r²SCAN run on a-InGaZnO4 (low density, 4.75 g/cc), O atom (bonded to 1 In, 1 Ga and 1 Zn at 1.88 to 2.07 Å), defect-free, quenched sample 8 (remark: such values missed their lab check; a learned potential made the glass) finished: quadrupole coupling C_Q of ¹⁷O = 5.37 MHz, field-gradient asymmetry η = 0.29
r²SCAN run on amorphous In-Ga-Zn oxide (In:Ga:Zn = 1:3:2), O atom (bonded to 1 In and 3 Zn; 3.32 Å from the defect) at interstitial H (charge -1; as a hydroxyl; nearest metals Ga at 2.4 Å, Ga at 2.5 Å, Zn at 2.6 Å, Zn at 2.7 Å and In at 2.8 Å) (remark: such values missed their lab check; a learned potential made the glass; metals trap two of the electrons, and in HSE06 such forms are almost never as stable as charge +1) finished: quadrupole coupling C_Q of ¹⁷O = 2.88 MHz, field-gradient asymmetry η = 0.53
HSE06 on r²SCAN geometries run on amorphous In-Ga-O with In:Ga = 1:1, O atom (bonded to 2 In and 1 Ga; 2.68 Å from the defect) at an O vacancy holding two H (charge 0; as two H on metals; the missing O was bonded to 1 In and 2 Ga; nearest metals Ga at 1.8 Å, In at 2.1 Å, Ga at 2.9 Å, Ga at 3.0 Å and Ga at 3.3 Å) (remark: such values missed their lab check; a learned potential made the glass; includes a lasting rearrangement of the glass) finished: quadrupole coupling C_Q of ¹⁷O = 4.53 MHz
r²SCAN run on amorphous In-Ga-Zn oxide (In:Ga:Zn = 4:1:1), O atom (bonded to 3 In; to 4 In without the defect; 2.93 Å from the defect) at an O vacancy holding one H (charge +1; as H on metal; the missing O was bonded to 2 In and 1 Ga; nearest metals In at 2.0 Å, In at 2.2 Å, Ga at 2.9 Å, In at 3.3 Å and In at 3.9 Å) (remark: such values missed their lab check; a learned potential made the glass; includes a lasting rearrangement of the glass) finished: quadrupole coupling C_Q of ¹⁷O = 3.89 MHz, field-gradient asymmetry η = 0.28